Simulation summary

| compound | method | remark | reaction barrier measured from the adsorbed reactant [eV] | saddle-point energy with respect to the gaseous reactant [eV] |
|---|---|---|---|---|
| reaction Ru(C2H5)Cp(CO)2* → Ru(CH3CH)Cp(CO)2* + H* on Ru(0001) | r²SCAN+rVV10//rev-vdW-DF2 | the same calculation in rev-vdW-DF2 missed its lab check | 0.25 | -3.06 |